Calculated properties

- (2×2)-O/Ru(0001) with 1/4 ML of O at hcp sites, reaction C3H9Si* → CH3* + C2H6Si* at a full inhibitor layer of (dimethylamino)trimethylsilane (bound by SiMe3(NMe2) → SiC3H9* + C2H6N*; 1.1 per nm²), lateral cell area: 1.76 nm²: transition-state theory on optB88-vdW//r²SCAN+rVV10 (remark: r2SCAN+rVV10 missed its lab check on layers' densities and losses; the products may lie far above their lowest places; with estimated vibrations) log10 of the reverse rate constant in s⁻¹ at 250 °C 11.9
- Cu (111), bare, reaction CH3O3S* → CH3O2S* + O* at a full inhibitor layer of methanesulfonic acid (bound by MeSO3H → CH3SO3* + ½ H2; 5.4 per nm²), lateral cell area: 1.48 nm²: transition-state theory on rev-vdW-DF2//r²SCAN+rVV10 (remark: r2SCAN+rVV10 missed its lab check on layers' densities and losses; other bonds change too; the products may lie far above their lowest places; with estimated vibrations) log10 of the reverse rate constant in s⁻¹ at 250 °C 5.6
- W (110), bare, reaction C2F3O* + H2 → C2HF3O + H* at a full inhibitor layer of CF3COOH (bound by CF3COOH → C2OF3* + O* + ½ H2; 3.4 per nm²), in-plane cell area 1.48 nm², pressure of the gas 10 Pa: transition-state theory on rev-vdW-DF2//r²SCAN+rVV10 (remark: r2SCAN+rVV10 missed its lab check on layers' densities and losses) log10 of the reverse rate constant in s⁻¹ at 250 °C 10.7, Arrhenius-form activation energy for release of the gaseous product from the surface at 250 °C 1.90 eV, log10 of the first-order rate constant for desorption of the gaseous product in s⁻¹ at 250 °C 0.6, log10 of the reaction probability at 250 °C -13.0
- OH-terminated amorphous HfO₂ (6.7 OH nm⁻²), reaction O-H* + SiMe2(nOct)(NMe2) → O-SiMe2(nOct)* + HNMe2 (SiMe2(nOct)(NMe2) = (dimethylamino)dimethyl(octyl)silane), in-plane cell area 2.39 nm², pressure of the gas 10 Pa: transition-state theory on ωB97M-V//r²SCAN+rVV10 (remark: r2SCAN+rVV10 missed its lab check on sticking probabilities; a lower path may exist; one patch of a glass that a learned potential made) log10 of the reverse rate constant in s⁻¹ at 250 °C -5.7, log10 of the reaction probability at 250 °C -8.4